At the SCAN+rVV10 level, O incorporated on the C sublattice in CaC2-type yttrium dicarbide (sublattice concentration 1/16) (remark: doubtful: it includes the strain energy of another functional's geometry) shows a substitution energy of -2.5 eV.